Computed values

Formula & Space group & Functional & Result \\
\hline
Ca$_2$Ni$_3$GaSi$_4$ & P$\bar{4}$m2, No. 115 & DFT-r2SCAN & interband contribution to ε$_2$ at 0.5 eV 69; interband contribution to ε$_2$ at 0.75 eV 34; interband contribution to ε$_2$ at 1 eV 24; interband contribution to ε$_2$ at 1.25 eV 21; interband contribution to ε$_2$ at 1.5 eV 14; interband contribution to ε$_2$ at 2 eV 10 \\
FeIn$_2$Te$_4$ & I$\bar{4}$, No. 82 & DFT-HSE06 & computed band gap 1.61 eV \\
Ba$_5$(BO$_3$)$_3$Cl & C222$_1$, No. 20 & r²SCAN shifted to the HSE06 gap & long-wavelength limit of the optical refractive index n$_∞$ 1.74; ε$_∞$ 3.03; refractive index at a wavelength of 589 nm 1.76; static electronic birefringence 0.011; birefringence at a wavelength of 589 nm 0.011; Abbe number V$_d$ 54 \\
C$_6$H$_2$CaO$_4$S & Pbcm, No. 57 & r²SCAN+rVV10 & hull distance 182 meV atom⁻¹; atomisation energy per atom 5.77 eV/atom; density 2.12 g/cc \\
Ca$_2$HfNbAs$_4$ & P2/m, No. 10 & DFT-r2SCAN & mean atoms-in-molecules (AIM) charge on Ca 1.39 e; mean atoms-in-molecules (AIM) charge on Hf 1.84 e; mean atoms-in-molecules (AIM) charge on Nb 1.46 e; mean atoms-in-molecules (AIM) charge on As -1.52 e \\
ThSiO4 & I41/amd & DFT-r2SCAN & 2p-projected electron count per O site in the occupied bands 4.9; mean energy of the filled oxygen 2p states measured from the valence band edge -2.12 eV \\
Sc$_6$MnBi$_2$ & P$\bar{6}$2m, No. 189 & DFT-r2SCAN & DOS at E$_F$ 0.43 per eV per atom \\
K$_5$ScO$_4$ & Pmmn, No. 59 & DFT-r2SCAN & volume per atom 20.7 Å3/atom \\